Computed values

Q: What does r²SCAN give for Co2HfSi2 (I4/mmm)?
A: The absorption of a small sphere in water (400 to 700 nm) is 17 μm²/μm³ and the absorption of a small sphere in water (700 to 1350 nm) is 6.3 μm²/μm³.

Task: estimate the r²SCAN result for LaYZnGa (F-43m).
Answer: absorption of a small sphere in water (400 to 700 nm) 14 μm²/μm³ and absorption of a small sphere in water (700 to 1350 nm) 4.0 μm²/μm³

Task: estimate the r²SCAN result for Zn2Ag2Y3 (C2/m).
Answer: absorption of a small sphere in water (400 to 700 nm) 23 μm²/μm³ and absorption of a small sphere in water (700 to 1350 nm) 6.1 μm²/μm³

Q: What does r²SCAN give for In3RuLa3Ge2 (P-62m)?
A: The absorption of a small sphere in water (400 to 700 nm) is 9.8 μm²/μm³ and the absorption of a small sphere in water (700 to 1350 nm) is 3.6 μm²/μm³.

Q: What does r²SCAN give for Zn6MgCa5 (Immm)?
A: The absorption of a small sphere in water (400 to 700 nm) is 29 μm²/μm³ and the absorption of a small sphere in water (700 to 1350 nm) is 4.8 μm²/μm³.

Task: estimate the r²SCAN result for CuPtMg4 (I422).
Answer: absorption of a small sphere in water (400 to 700 nm) 20 μm²/μm³ and absorption of a small sphere in water (700 to 1350 nm) 3.5 μm²/μm³

Q: What does r²SCAN give for VP (Pnma)?
A: The absorption of a small sphere in water (400 to 700 nm) is 14 μm²/μm³ and the absorption of a small sphere in water (700 to 1350 nm) is 4.1 μm²/μm³.

Q: What does r²SCAN give for Al3Pt2IrZr3 (P-62m)?
A: The absorption of a small sphere in water (400 to 700 nm) is 15 μm²/μm³ and the absorption of a small sphere in water (700 to 1350 nm) is 5.8 μm²/μm³.